| Formula | Symmetry | Case | Functional | Remark | Quadrupole coupling constant C_Q(²⁷Al) [MHz] | Spin density integrated over the atom's Voronoi cell [electrons] |
|---|---|---|---|---|---|---|
| alpha-aluminum(III) oxide | - | substitutional silicon impurity at the aluminum site paired with an oxygen vacancy, charge -2, spin 1/2, about C1 symmetry, nucleus: Al with 5 O at 1.79 to 2.16 Å, 2.33 Å from the atom with the most spin | r2SCAN on HSE06 geometries | - | -14.9 | 0.052 |
| wurtzite aluminium nitride | P6₃mc | aluminum vacancy paired with an interstitial hydrogen atom, charge +1, spin 3/2, about Cs symmetry, nucleus: Al with 4 N at 1.87 to 1.89 Å, 1.89 Å from the atom with the most spin | PBEsol on HSE06 geometries | a state with opposed spins is lower; the ground state is unsure | 3.94 | 0.001 |